Simulation summary

Crystal & Symmetry & Case & Theory & Remark & κ_lat at 300 K with the defect modeled as a pure force-constant perturbation [W/mK] \\
\hline
wurtzite ZnO & P63mc & F on O's site, charge +1, no free-carrier scattering, 1e20 defects/cm³, averaged over directions & HSE06 (partly with r2SCAN force constants) + T-matrix and Boltzmann transport & the same calculation in r2SCAN missed its lab check on dopants that give free carriers; the defect's scattering is probably a little low & 44.9 \\